DFT results

[DFT-PBE] HfZrN in Cmmm, (100) in-plane biaxial strain of -3.6% (remark: doubtful): E_strain = 57.44 meV per atom
[PBE+D3(BJ)] BeHgZn2Te4 in C2, +0.8% biaxial strain in the (001) plane: electron effective mass = 0.09 mₑ
[WC] PtNiGeSi in Pm, at a pressure of 10 GPa: average DOS within approximately ±0.2 eV of the Fermi level = 0.328 states/eV per atom
[DFT-HSE06] YSc2InN4 in P2/m: calculated lowest direct band-gap energy E_dir = 1.861 eV